Calculated properties

formula & system & method & remark & result \\
\hline
Si₂Cl₆* → SiCl₂SiCl₃* + Cl* over Si-terminated Mo₃Si(110) in the presence of 3.0 PF₃ per nm² & slab area 1.35 × 10⁻¹⁴ cm² per cell & rev-vdW-DF2 & the layer rearranges into a higher form than its reference, and a lower one may exist & TS Si···Cl distance (bond cleavage) 2.37 Å; magnitude of the TS imaginary frequency with the slab atoms held fixed 17 cm-1; net Bader charge of the adsorbate at the transition state -0.59 e; ZPVE correction to the forward barrier height -0.03 eV \\
SiCl₄* scission to SiCl₃* + Cl* on Si-terminated TaSi₂ (10-12) precovered by 7.9 Cl nm⁻² & slab area 1.53 × 10⁻¹⁴ cm² per cell & rev-vdW-DF2 & the layer has a lower arrangement that the search missed; the barrier may be too high, as the path starts above the reactants' lowest state; the surface itself rearranges; counts from the reactant's rearranged layer; the top may be too high, as its layer is in a higher form than the reactant's; may include a further rebuilding of the surface; DFT didn't follow the whole path & TS Si···Cl distance (bond cleavage) 2.24 Å; magnitude of the TS imaginary frequency with the slab atoms held fixed 74 cm-1; net Bader charge of the adsorbate at the transition state -0.25 e; ZPVE correction to the forward barrier height -0.02 eV \\
the reaction SiH3Cl* → SiH3* + Cl* on Si-terminated NbSi2(10-12) precovered with 7.8 CH3O per nm² & 1.53 nm² cell & rev-vdW-DF2 & the saddle has no imaginary mode on a rigid slab; the surface itself rearranges; the layer rearranges into a higher form than its reference, and a lower one may exist; the barrier may be too low, as DFT didn't follow the whole path & TS Si···Cl distance (bond cleavage) 3.04 Å; net Bader charge of the adsorbate at the transition state -1.02 e; ZPVE correction to the forward barrier height -0.02 eV \\
SiCl₃F* dissociation to SiCl₂F* and Cl* on NiSi(010) with mixed Ni/Si termination (indexed with b < a < c) & - & rev-vdW-DF2 & - & TS Si···Cl distance (bond cleavage) 2.14 Å; magnitude of the TS imaginary frequency with the slab atoms held fixed 101 cm-1; net Bader charge of the adsorbate at the transition state -0.23 e; ZPVE correction to the forward barrier height -0.02 eV \\